## LaPdP in P6_3/mmc, no. 194
vdW-DF3-opt2 results
bulk modulus: 109 GPa

## CaAuMg3 in I4mm, no. 107
r²SCAN results
volume: 24.7 Å³/atom

## C12H12Br2Cl2CuN2 in P-1
HSE06+D3(BJ) results
remark: doubtful: the cells may be in different spin or electronic states, so their differences needn't come from the stated change
calculated band gap: 2.90 eV

## C8H6Se2 in P2_1/c, no. 14, under an applied pressure of 2 GPa
B1WC results
calculated smallest direct gap: 3.422 eV